Relaxed structures from a DFT study of interstitial F at the Ga core of the 30° Shockley partial in GaSb (F-43m)

They can include metastable forms and reference structures, such as a clean host or a free molecule. Learned potentials proposed many of the starting structures, and made any amorphous part.

The defect in the perfect supercell (FGa288Sb288, charge +1), relaxed in r2SCAN:
577
Lattice="22.5373 -21.2484 0 22.5373 21.2484 0 0 0 17.3492" pbc="T T T"
Sb 22.539 -18.59 0
Ga 25.043 -17.706 0
Sb 25.04 -15.051 0.001
Sb 17.53 -15.048 0
Ga 20.035 -14.164 0
Ga 27.543 -14.167 0.001
Sb 12.523 -11.509 -0.001
Sb 20.033 -11.509 0
Sb 27.541 -11.512 0.002
Ga 15.026 -10.624 -0.001
Ga 22.537 -10.625 0.001
Ga 30.042 -10.624 0.006
Sb 15.026 -7.969 -0.001
Sb 22.534 -7.97 0.001
Sb 29.974 -7.968 0.039
Ga 17.529 -7.084 0
Ga 25.035 -7.081 0.003
Sb 10.019 -4.426 -0.001
Sb 17.529 -4.429 0
Sb 25.035 -4.426 0.004
Sb 32.528 -4.406 0.028
Sb 40.074 -4.411 0.015
Ga 5.013 -3.539 -0.002
Ga 12.522 -3.542 -0.001
Ga 20.032 -3.545 0
Ga 27.536 -3.537 0.008
Sb 5.011 -0.884 -0.001
Sb 12.522 -0.886 -0.001
Sb 27.542 -0.883 0.003
Sb 42.574 -0.879 0.001
Sb 35.038 -0.828 0.03
Ga 0.005 0.004 0
Ga 7.515 0 -0.001
Ga 15.025 -0.003 -0.002
Ga 22.536 -0.002 0
Ga 30.043 0.008 0.007
Ga 37.56 0.009 0.006
Sb 7.513 2.656 0
Sb 30.048 2.662 0.002
Sb 37.563 2.663 0.001
Ga 10.016 3.538 0
Ga 25.042 3.541 -0.001
Ga 32.551 3.546 0.001
Ga 40.068 3.546 0.001
Sb 10.013 6.195 0.001
Sb 32.555 6.201 -0.001
Ga 12.518 7.071 0.001
Ga 35.059 7.085 -0.001
Sb 12.51 9.73 0.014
Sb 25.046 16.824 -0.002
Ga 20.047 17.717 0.002
Ga 32.443 -7.06 0.094
Ga 35.013 -3.463 0.069
Sb 15.043 13.27 0.065
Sb 16.283 9.733 2.148
Ga 21.287 -17.705 2.169
Sb 21.285 -15.051 2.169
Sb 28.796 -15.051 2.17
Ga 16.278 -14.163 2.169
Ga 23.788 -14.166 2.17
Sb 16.278 -11.508 2.169
Sb 23.786 -11.511 2.17
Sb 31.294 -11.51 2.174
Ga 11.272 -10.623 2.167
Ga 18.782 -10.624 2.169
Ga 26.288 -10.625 2.173
Ga 33.792 -10.62 2.18
Sb 11.271 -7.968 2.167
Sb 18.78 -7.969 2.169
Sb 26.26 -7.969 2.186
Sb 33.787 -7.963 2.196
Ga 13.775 -7.083 2.168
Ga 21.284 -7.085 2.17
Ga 28.748 -7.074 2.205
Ga 36.291 -7.068 2.199
Sb 6.264 -4.425 2.167
Sb 13.773 -4.428 2.168
Sb 21.283 -4.43 2.169
Sb 28.78 -4.419 2.183
Sb 36.301 -4.411 2.189
Ga 8.768 -3.541 2.167
Ga 16.277 -3.544 2.168
Ga 23.785 -3.542 2.173
Ga 31.278 -3.523 2.194
Ga 38.807 -3.528 2.18
Sb 1.255 -0.883 2.168
Sb 8.766 -0.885 2.168
Sb 16.277 -0.888 2.167
Sb 23.788 -0.886 2.169
Sb 31.29 -0.87 2.183
Sb 38.813 -0.876 2.173
Ga 3.76 0.002 2.168
Ga 11.27 -0.002 2.168
Ga 18.781 -0.006 2.166
Ga 26.29 0.002 2.172
Ga 33.785 0.036 2.197
Ga 41.32 0.005 2.17
Sb 18.784 2.649 2.162
Sb 3.757 2.657 2.169
Sb 11.269 2.654 2.168
Sb 26.294 2.657 2.168
Sb 33.798 2.682 2.181
Sb 41.319 2.659 2.169
Ga 6.261 3.541 2.169
Ga 13.773 3.536 2.167
Ga 21.287 3.537 2.164
Ga 28.796 3.545 2.171
Ga 36.31 3.548 2.171
Sb 13.774 6.193 2.168
Sb 21.291 6.193 2.16
Sb 28.799 6.2 2.167
Sb 36.311 6.202 2.169
Ga 8.762 7.081 2.17
Ga 16.278 7.074 2.157
Ga 23.794 7.081 2.163
Ga 31.303 7.085 2.168
Sb 23.797 9.737 2.161
Sb 31.305 9.74 2.166
Ga 18.786 10.622 2.155
Ga 26.3 10.626 2.164
Sb 18.79 13.279 2.155
Sb 26.302 13.281 2.163
Ga 21.295 14.17 2.16
Ga 28.805 14.168 2.165
Sb 21.292 16.825 2.169
Ga 23.797 17.711 2.167
Sb 22.539 -18.59 4.337
Ga 25.043 -17.706 4.337
Sb 25.041 -15.051 4.338
Sb 17.53 -15.049 4.338
Ga 20.034 -14.165 4.338
Ga 27.544 -14.166 4.338
Sb 12.522 -11.508 4.337
Sb 20.032 -11.51 4.338
Sb 27.541 -11.51 4.341
Ga 15.026 -10.623 4.338
Ga 22.535 -10.625 4.34
Ga 30.041 -10.622 4.342
Sb 15.025 -7.968 4.337
Sb 22.525 -7.97 4.346
Sb 30.034 -7.966 4.349
Ga 10.021 -7.082 4.335
Ga 17.528 -7.084 4.338
Sb 10.018 -4.427 4.336
Sb 17.528 -4.428 4.338
Sb 25.033 -4.425 4.345
Sb 40.07 -4.422 4.336
Ga 5.014 -3.539 4.335
Ga 12.522 -3.543 4.337
Ga 20.032 -3.547 4.337
Sb 5.011 -0.884 4.336
Sb 12.521 -0.887 4.336
Sb 20.034 -0.892 4.333
Sb 27.538 -0.88 4.345
Sb 35.053 -0.872 4.346
Sb 42.573 -0.881 4.337
Ga 0.004 0.003 4.337
Ga 7.515 0 4.337
Ga 15.025 -0.005 4.336
Ga 22.536 -0.003 4.337
Ga 37.559 0.009 4.341
Sb 7.513 2.656 4.337
Sb 15.026 2.651 4.334
Sb 22.54 2.653 4.333
Sb 30.046 2.664 4.343
Sb 37.562 2.662 4.34
Ga 10.017 3.539 4.336
Ga 17.531 3.531 4.328
Ga 25.042 3.541 4.336
Ga 40.067 3.545 4.338
Ga 32.547 3.556 4.35
Sb 10.016 6.196 4.337
Sb 17.536 6.187 4.321
Sb 25.046 6.196 4.332
Sb 32.552 6.208 4.342
Ga 12.519 7.078 4.335
Ga 20.038 7.077 4.327
Ga 27.549 7.085 4.335
Ga 35.059 7.086 4.338
Sb 12.519 9.736 4.336
Sb 20.041 9.734 4.321
Sb 27.551 9.74 4.332
Ga 15.022 10.617 4.313
Ga 22.545 10.624 4.327
Ga 30.055 10.626 4.335
Sb 15.032 13.275 4.318
Sb 22.55 13.279 4.323
Sb 30.056 13.281 4.333
Ga 17.534 14.172 4.319
Ga 25.053 14.169 4.329
Sb 25.048 16.824 4.335
Ga 20.038 17.713 4.335
Ga 25.022 -7.08 4.355
Ga 32.533 -7.074 4.361
Sb 32.544 -4.419 4.351
Ga 27.533 -3.534 4.351
Ga 35.044 -3.525 4.354
Ga 30.039 0.01 4.35
Ga 36.288 -7.067 6.434
Ga 21.287 -17.705 6.506
Sb 28.797 -15.051 6.506
Sb 21.286 -15.05 6.506
Ga 16.277 -14.165 6.507
Ga 23.79 -14.165 6.507
Sb 16.277 -11.51 6.506
Sb 23.788 -11.51 6.508
Sb 31.299 -11.51 6.506
Ga 11.271 -10.623 6.506
Ga 18.781 -10.625 6.507
Ga 26.291 -10.623 6.51
Ga 33.801 -10.624 6.501
Sb 11.27 -7.968 6.505
Sb 18.776 -7.969 6.509
Sb 26.289 -7.967 6.515
Sb 33.796 -7.968 6.518
Ga 13.774 -7.083 6.506
Ga 21.277 -7.083 6.513
Ga 28.792 -7.079 6.52
Sb 6.264 -4.425 6.504
Sb 13.773 -4.428 6.506
Sb 21.281 -4.428 6.509
Sb 28.792 -4.423 6.516
Sb 36.307 -4.417 6.511
Ga 8.768 -3.541 6.505
Ga 16.276 -3.544 6.506
Ga 23.782 -3.54 6.512
Ga 31.293 -3.534 6.518
Ga 38.813 -3.534 6.5
Sb 1.256 -0.883 6.504
Sb 8.766 -0.885 6.505
Sb 16.277 -0.888 6.505
Sb 23.785 -0.885 6.508
Sb 31.297 -0.88 6.515
Sb 38.815 -0.881 6.506
Ga 3.76 0.002 6.505
Ga 11.27 -0.003 6.505
Ga 18.783 -0.012 6.501
Ga 26.287 0.004 6.512
Ga 33.8 0.006 6.516
Ga 41.32 0.004 6.505
Sb 18.787 2.642 6.493
Sb 3.758 2.657 6.506
Sb 11.269 2.654 6.504
Sb 26.292 2.659 6.507
Sb 33.804 2.661 6.512
Sb 41.32 2.659 6.506
Ga 6.262 3.541 6.505
Ga 13.773 3.534 6.502
Ga 21.288 3.535 6.5
Ga 28.794 3.547 6.51
Ga 36.309 3.546 6.508
Sb 13.775 6.191 6.5
Sb 21.293 6.191 6.493
Sb 28.798 6.202 6.506
Sb 36.31 6.2 6.507
Ga 8.763 7.082 6.505
Ga 16.281 7.064 6.486
Ga 23.795 7.08 6.499
Ga 31.301 7.09 6.51
Sb 16.29 9.72 6.469
Sb 23.799 9.736 6.493
Sb 31.303 9.744 6.506
Ga 18.79 10.619 6.486
Ga 26.302 10.626 6.5
Sb 18.803 13.276 6.475
Sb 26.305 13.281 6.496
Ga 21.304 14.17 6.489
Ga 28.807 14.168 6.501
Sb 21.293 16.824 6.5
Ga 23.797 17.711 6.502
Sb 15.055 13.259 8.535
Sb 17.546 6.166 8.642
Sb 20.052 9.727 8.647
Ga 15.028 10.599 8.625
Ga 17.551 14.174 8.629
Sb 22.54 -18.59 8.674
Ga 25.044 -17.705 8.674
Sb 17.53 -15.05 8.675
Sb 25.043 -15.05 8.675
Ga 20.034 -14.165 8.675
Ga 27.547 -14.165 8.675
Sb 12.522 -11.509 8.675
Sb 20.033 -11.51 8.676
Sb 27.546 -11.509 8.677
Ga 15.025 -10.624 8.675
Ga 22.536 -10.624 8.677
Ga 30.048 -10.623 8.675
Sb 15.023 -7.969 8.675
Sb 22.534 -7.969 8.678
Sb 30.051 -7.967 8.687
Ga 10.02 -7.082 8.674
Ga 17.526 -7.084 8.677
Ga 25.036 -7.082 8.681
Ga 32.554 -7.078 8.695
Sb 10.018 -4.427 8.674
Sb 17.527 -4.428 8.675
Sb 25.036 -4.426 8.679
Sb 32.551 -4.424 8.686
Sb 40.075 -4.423 8.663
Ga 5.013 -3.538 8.673
Ga 12.522 -3.543 8.674
Ga 20.03 -3.544 8.677
Ga 27.538 -3.537 8.681
Ga 35.054 -3.539 8.686
Sb 5.011 -0.883 8.674
Sb 12.521 -0.887 8.674
Sb 20.032 -0.888 8.674
Sb 27.541 -0.882 8.679
Sb 35.058 -0.883 8.683
Sb 42.574 -0.882 8.672
Ga 0.005 0.004 8.673
Ga 7.515 0 8.674
Ga 15.024 -0.004 8.674
Ga 22.534 -0.001 8.676
Ga 30.044 0.006 8.681
Ga 37.562 0.004 8.674
Sb 7.513 2.656 8.674
Sb 15.025 2.652 8.672
Sb 22.538 2.655 8.671
Sb 30.048 2.661 8.678
Sb 37.563 2.659 8.676
Ga 10.017 3.538 8.673
Ga 17.535 3.514 8.661
Ga 25.04 3.543 8.675
Ga 32.551 3.546 8.679
Ga 40.068 3.543 8.675
Sb 10.017 6.195 8.672
Sb 25.044 6.198 8.671
Sb 32.554 6.201 8.676
Ga 12.521 7.073 8.668
Ga 20.043 7.07 8.661
Ga 27.547 7.086 8.674
Ga 35.058 7.085 8.676
Sb 12.522 9.731 8.664
Sb 27.549 9.741 8.671
Ga 22.554 10.621 8.661
Ga 30.053 10.628 8.674
Sb 22.562 13.277 8.65
Sb 30.053 13.283 8.673
Ga 25.063 14.17 8.665
Sb 25.046 16.825 8.672
Ga 20.043 17.713 8.668
Ga 36.308 -7.074 10.637
Ga 21.288 -17.705 10.843
Sb 21.286 -15.05 10.844
Sb 28.799 -15.05 10.844
Ga 16.278 -14.165 10.843
Ga 23.791 -14.165 10.844
Sb 16.277 -11.51 10.843
Sb 23.79 -11.51 10.845
Sb 31.302 -11.51 10.844
Ga 11.27 -10.623 10.843
Ga 18.781 -10.625 10.844
Ga 26.293 -10.623 10.845
Sb 11.27 -7.968 10.843
Sb 18.779 -7.969 10.844
Sb 26.29 -7.968 10.849
Ga 13.773 -7.083 10.844
Ga 21.282 -7.084 10.845
Sb 6.263 -4.425 10.842
Sb 13.773 -4.428 10.843
Sb 21.283 -4.428 10.845
Sb 28.791 -4.424 10.85
Ga 8.767 -3.541 10.842
Ga 16.276 -3.544 10.844
Ga 23.785 -3.541 10.847
Ga 31.291 -3.533 10.847
Ga 38.823 -3.533 10.826
Sb 1.255 -0.882 10.842
Sb 8.766 -0.885 10.843
Sb 16.276 -0.888 10.842
Sb 23.787 -0.886 10.844
Sb 31.298 -0.879 10.849
Sb 38.817 -0.88 10.842
Ga 3.761 0.002 10.842
Ga 11.27 -0.003 10.843
Ga 18.781 -0.006 10.843
Ga 26.289 0.003 10.846
Ga 33.801 0.005 10.848
Ga 41.324 0.004 10.841
Sb 18.783 2.65 10.839
Sb 3.759 2.658 10.843
Sb 11.268 2.654 10.842
Sb 26.293 2.658 10.843
Sb 33.805 2.659 10.847
Sb 41.32 2.658 10.843
Ga 6.263 3.542 10.843
Ga 13.771 3.535 10.842
Ga 21.286 3.536 10.84
Ga 28.795 3.545 10.845
Ga 36.31 3.543 10.844
Sb 13.77 6.193 10.84
Sb 21.29 6.193 10.835
Sb 28.798 6.2 10.842
Sb 36.311 6.198 10.844
Ga 16.291 7.013 10.809
Ga 8.767 7.081 10.842
Ga 23.794 7.082 10.839
Ga 31.302 7.086 10.843
Sb 16.322 9.668 10.758
Sb 23.797 9.738 10.835
Sb 31.303 9.741 10.842
Ga 11.269 10.618 10.828
Ga 18.812 10.601 10.818
Ga 26.3 10.626 10.839
Sb 18.833 13.264 10.78
Sb 26.3 13.282 10.839
Ga 21.337 14.174 10.818
Ga 28.803 14.169 10.842
Sb 21.289 16.827 10.84
Ga 23.796 17.712 10.842
Sb 33.821 -7.976 10.863
Ga 28.792 -7.079 10.85
Sb 36.324 -4.43 10.853
Sb 15.354 13.053 12.45
Ga 15.068 10.461 12.947
Sb 22.539 -18.59 13.012
Ga 25.044 -17.705 13.012
Sb 17.53 -15.051 13.012
Sb 25.043 -15.05 13.012
Ga 20.034 -14.166 13.012
Ga 27.547 -14.165 13.012
Sb 12.522 -11.509 13.011
Sb 20.033 -11.51 13.012
Sb 27.546 -11.508 13.014
Ga 15.026 -10.624 13.012
Ga 22.537 -10.625 13.013
Ga 30.05 -10.622 13.013
Sb 15.025 -7.969 13.012
Sb 22.533 -7.97 13.013
Sb 30.052 -7.966 13.015
Ga 10.02 -7.082 13.011
Ga 17.528 -7.084 13.012
Ga 25.035 -7.082 13.015
Ga 32.553 -7.061 13.029
Sb 10.018 -4.426 13.011
Sb 17.528 -4.428 13.012
Sb 25.037 -4.426 13.015
Sb 32.536 -4.414 13.024
Sb 40.061 -4.405 13.01
Ga 5.014 -3.538 13.011
Ga 12.522 -3.542 13.012
Ga 20.031 -3.544 13.013
Ga 27.538 -3.537 13.017
Ga 35.037 -3.546 13.018
Sb 5.011 -0.883 13.011
Sb 12.521 -0.887 13.011
Sb 20.033 -0.889 13.011
Sb 27.541 -0.882 13.015
Sb 35.059 -0.888 13.013
Sb 42.573 -0.88 13.012
Ga 0.006 0.003 13.012
Ga 7.516 0.002 13.011
Ga 15.025 -0.004 13.011
Ga 22.536 -0.002 13.012
Ga 30.044 0.005 13.016
Ga 37.562 0.002 13.011
Sb 7.515 2.658 13.012
Sb 15.026 2.653 13.01
Sb 22.538 2.654 13.009
Sb 30.048 2.66 13.014
Sb 37.562 2.657 13.013
Ga 10.02 3.542 13.012
Ga 17.531 3.531 13.008
Ga 25.041 3.541 13.011
Ga 32.551 3.547 13.013
Ga 40.067 3.542 13.012
Sb 10.018 6.201 13.012
Sb 17.535 6.188 13.004
Sb 25.044 6.197 13.008
Sb 32.554 6.201 13.011
Ga 12.522 7.086 13.015
Ga 20.039 7.073 13.003
Ga 27.547 7.085 13.01
Ga 35.059 7.084 13.012
Sb 20.046 9.731 12.999
Sb 27.549 9.74 13.008
Sb 12.515 9.754 13.009
Ga 22.55 10.624 13.004
Ga 30.053 10.627 13.01
Sb 22.545 13.28 13.005
Sb 30.053 13.282 13.01
Ga 17.683 14.204 12.984
Ga 25.051 14.169 13.008
Sb 25.046 16.824 13.01
Ga 20.042 17.715 13.015
F 36.642 -7.503 13.929
Ga 21.288 -17.705 15.181
Sb 21.286 -15.05 15.181
Sb 28.797 -15.05 15.181
Ga 16.278 -14.165 15.18
Ga 23.79 -14.165 15.181
Sb 16.278 -11.51 15.18
Sb 23.789 -11.51 15.181
Sb 31.301 -11.508 15.182
Ga 11.271 -10.623 15.179
Ga 18.781 -10.625 15.181
Ga 26.292 -10.623 15.182
Sb 11.271 -7.968 15.179
Sb 18.779 -7.97 15.181
Sb 26.288 -7.968 15.182
Ga 13.774 -7.083 15.18
Ga 21.282 -7.084 15.181
Ga 28.789 -7.078 15.184
Sb 6.264 -4.425 15.179
Sb 13.773 -4.428 15.18
Sb 21.283 -4.429 15.181
Sb 28.788 -4.423 15.188
Sb 36.275 -4.308 15.248
Ga 8.768 -3.54 15.18
Ga 16.277 -3.544 15.18
Ga 23.785 -3.541 15.183
Ga 31.286 -3.53 15.199
Ga 38.823 -3.534 15.204
Sb 1.255 -0.882 15.18
Sb 8.766 -0.885 15.18
Sb 16.277 -0.888 15.18
Sb 23.788 -0.886 15.181
Sb 31.296 -0.877 15.187
Sb 38.814 -0.879 15.182
Ga 3.761 0.002 15.18
Ga 11.27 -0.001 15.18
Ga 18.781 -0.006 15.179
Ga 26.29 0.002 15.183
Ga 33.8 0.006 15.182
Ga 41.321 0.006 15.182
Sb 3.758 2.658 15.18
Sb 11.269 2.655 15.18
Sb 18.784 2.65 15.177
Sb 26.293 2.657 15.18
Sb 33.805 2.66 15.18
Sb 41.319 2.66 15.181
Ga 6.262 3.542 15.18
Ga 13.773 3.537 15.178
Ga 21.287 3.537 15.177
Ga 28.796 3.545 15.181
Ga 36.309 3.544 15.181
Sb 13.774 6.196 15.18
Sb 21.29 6.193 15.174
Sb 28.799 6.2 15.179
Sb 36.311 6.199 15.18
Ga 8.763 7.082 15.182
Ga 16.279 7.07 15.174
Ga 23.794 7.081 15.176
Ga 31.302 7.086 15.18
Sb 16.294 9.733 15.176
Sb 23.796 9.738 15.174
Sb 31.304 9.741 15.179
Ga 11.269 10.625 15.204
Ga 18.8 10.612 15.167
Ga 26.3 10.626 15.176
Sb 18.799 13.269 15.189
Sb 26.299 13.281 15.176
Ga 21.304 14.172 15.178
Ga 28.803 14.168 15.178
Sb 21.291 16.825 15.181
Ga 23.798 17.712 15.179
Sb 33.65 -7.966 15.278
Ga 35.997 -6.877 15.651
Ga 10.02 -7.082 17.347
Sb 20.034 -0.889 17.347
Sb 15.026 2.654 17.347
Sb 22.539 2.654 17.346
Ga 17.53 3.533 17.343
Sb 17.535 6.19 17.341
Sb 25.045 6.197 17.345
Ga 20.038 7.076 17.341
Ga 27.548 7.084 17.347
Sb 20.044 9.734 17.341
Sb 27.55 9.74 17.345
Ga 15.006 10.608 17.337
Ga 22.547 10.624 17.342
Ga 30.054 10.626 17.347
Sb 22.549 13.28 17.345
Sb 30.054 13.281 17.346
Ga 17.54 14.192 17.346
Ga 25.052 14.169 17.345
